Calculated properties

pristine MgO(100), surface O atom (bonded to 4 Mg, and to Ti of the adsorbate; 0.5 Å above the adsorbate-free surface's top heavy atom) beside intact adsorbed TiCl4, at a coverage of 0.71/nm² by r2SCAN ΔSCF on r2SCAN+rVV10 geometries (remark: its lab check passed, but had no case like this; a bond of the surface opens) → O 1s binding energy (referenced to the vacuum level of the adsorbate-free surface, calibrated to one measured line) 535.91 eV, O 1s relative binding energy (substrate line set to zero) 2.04 eV, O 1s BE shift from the substrate line (initial-state part only) 2.82 eV, final-state contribution to the O 1s core-level shift relative to the substrate peak -0.78 eV